Computed values

r2SCAN+rVV10//rev-vdW-DF2 run on adlayer of acac on Al-terminated RuAl(100), 1.07 nm² cell, acac: acetylacetonate (remark: not checked against measurements) finished: ΔEf per adsorbate at θ = 0.9 nm⁻² (ref. CH4(g), H2O(g), H2(g)) = 3.69 eV, ΔEf per adsorbate at θ = 2.8 nm⁻² (ref. CH4(g), H2O(g), H2(g)) = 3.40 eV, ΔEf per adsorbate at θ = 3.7 nm⁻² (ref. CH4(g), H2O(g), H2(g)) = 3.89 eV
HSE06 ΔSCF on r2SCAN+rVV10 geometries run on hydroxylated m-ZrO2(-111) slab with 4.5 bridge-bonded OH per nm² of surface, C atom (bonded to 3 H and N; one of 4 alike) of intact adsorbed SiMe2(NMe2)2, 0.75 nm⁻² coverage (remark: its lab check passed, but had no case like this; a bond of the surface opens) finished: carbon 1s ionisation energy referred to the adsorbate-free surface's vacuum level after calibration against a single measured line = 290.47 eV
rev-vdW-DF2 run on *AlH2 → *AlH + *H on Al3Ta(110) (Al-terminated) (remark: this method missed its lab check; the saddle has no imaginary mode on a rigid slab; the top lies below the separated reactants or products) finished: Ea from the adsorbed reactant = 0.44 eV
LAK on r2SCAN geometries run on In2O3 (amorphous), O atom (bonded to 4 In; 3.26 Å from the defect) at an O vacancy holding two H (charge +2; as one H on metal and a hydroxyl; the missing O was bonded to 4 In; nearest metals In at 1.9 Å, In at 2.2 Å, In at 2.3 Å, In at 2.5 Å and In at 3.7 Å) (remark: such values missed their lab check; a learned potential made the glass) finished: C_Q (e²qQ/h) of ¹⁷O = -2.64 MHz
PBEsol run on Re2Al in I4/mmm, tetragonal, randomly located rhenium vacancy defects (V_Re), Re-site fraction 9%, overall site fraction 6.2/100 finished: density = 14.6 g/cc, volume dilatation referred to a perfect lattice of as many sites (uncertain by no less than 0.5 percentage points) = -1.8 %
LC-ωPBE-D3(BJ)/SMD//B3LYP-D4 run on aqueous cleavage of the Ti-N bond of Ti(OH)3-NHTi(OH)3 (a cluster model of the oxidised surface of a nitride of Ti) by oxalic acid, explicit solvation by 3 further H2O, 1 mol dm⁻³ etchant, mechanism in which the metal first coordinates the new ligand (remark: this method missed its lab check; rough, as its top isn't a saddle; the metal has fewer neighbors than in many solids, so may react far more easily than its film; the metal may hold too few waters; ωB97M-V's barriers on metals are below measured ones; forms with a further bridge, which can be much lower, were left out) finished: overall free-energy barrier ΔG‡ (25 °C, largest climb from the reactants or any earlier minimum) = 69.6 kJ mol⁻¹, log10 of the Eyring rate constant per bond (s⁻¹) at 25 °C and 1 M etchant = 0.6
a collision-limit estimate on r2SCAN-D4//PBE0-D3(BJ) run on the gas-phase reaction SEt → S + Et (remark: not checked against measurements) finished: log10 of the upper limit to the high-pressure-limit rate constant (s⁻¹) at 200 °C = -15.1, log10 of the upper limit to the high-pressure-limit rate constant (s⁻¹) at 300 °C = -9.5, log10 of the upper limit to the high-pressure-limit rate constant (s⁻¹) at 400 °C = -5.5
B2GP-PLYP-D3(BJ)//ωB97X-D3(BJ) run on gas-phase ion-pair dissociation e⁻ + BHBr → BBr⁺ + H⁻ + e⁻ (remark: not checked against measurements) finished: 0 K thermochemical threshold energy = 11.81 eV
harmonic transition-state theory on optB88-vdW//rev-vdW-DF2 run on dissociation of adsorbed PF into adsorbed F and P on Si-terminated Mo3Si(110) (remark: the same calculation in rev-vdW-DF2 missed its lab check on barriers) finished: log₁₀ of the forward rate constant kf (s⁻¹) at 200 °C = 12.7, log₁₀ of the forward rate constant kf (s⁻¹) at 300 °C = 12.7, log₁₀ of the forward rate constant kf (s⁻¹) at 400 °C = 12.7, log10(k_rev/s⁻¹) at 300 °C, per site at unit coverages = 1.1
RPBE on r2SCAN geometries run on TiSi2 in Fddd, orthorhombic, boron on the silicon sublattice at the (001) stacking fault, R = 1/4[110], b < a < c setting (remark: not checked against measurements) finished: ΔE_seg (site adjacent to the fault plane, nearest position, negative = segregation favored) = 0.102 eV, segregation energy at the lowest-energy site near the fault (negative = bound) = 0.031 eV
r2SCAN on HSE06 geometries run on zincite (ZnO), O-site N (NO), charge +1, spin 1, about C1 symmetry, nucleus: N with 4 Zn at 2.01 to 2.25 Å, part of the defect and with the most spin (remark: this charge is never the stable one) finished: ¹⁴N NQCC = -4.92 MHz, spin-up minus spin-down electron count in the atom's Voronoi cell = 1.209 electrons
ωB97M-V/C-PCM//B3LYP-D4 run on HF-facilitated water attack on cluster-modeled SiO2 (SiF3-OSi(OH)3) with Si-O bond rupture in an aqueous medium, 3 additional explicit water molecules, 1 M etchant, associative mechanism (remark: this method missed its lab check) finished: ΔG of the product complex vs. separated reactants (25 °C) = 43.2 kJ mol⁻¹